Calculated properties

## MgCrMn2B4 (Pmmm)
DFT (r2SCAN) results
Debye temperature derived from elastic moduli: 858.8 K

## Sr2SnS3 (C2/m)
hybrid DFT (HSE06) results
ρ: 4.031 g cm⁻³
⟨d_NN⟩: 2.977 Å
unit cell dimension a: 7.327 Å
b: 12.69 Å
length of lattice vector c: 7.332 Å
β (conventional cell): 109.4 deg